Computed values

We ran transition-state theory on RPBE with PBEsol's prefactor on a single Cu adatom at a B step (with a triangular microfacet), with Co in every second site of its edge, of Cu(111) (remark: the same calculation in r2SCAN+rVV10 missed its lab check on barriers; the added element's arrangement is assumed; only a scale, as the barrier is under 3 kT) and found that its terrace hopping rate per path at 25 °C is 2.1e+11 s⁻¹, its terrace hopping rate per path at 100 °C is 3.3e+11 s⁻¹, its terrace hopping rate per path at 250 °C is 5.6e+11 s⁻¹ and its terrace hopping rate per path at 400 °C is 7.4e+11 s⁻¹.
When a single Rh adatom at an Bi-substituted B-type step of Rh(111), with every second edge atom replaced by Bi is calculated with transition-state theory on PBEsol (remark: the same calculation in r2SCAN+rVV10 missed its lab check on barriers; the added element's arrangement is assumed), the terrace hopping rate per path at 25 °C is 1.1e+09 s⁻¹, the terrace hopping rate per path at 100 °C is 5e+09 s⁻¹, the terrace hopping rate per path at 250 °C is 2.8e+10 s⁻¹ and the terrace hopping rate per path at 400 °C is 7.3e+10 s⁻¹.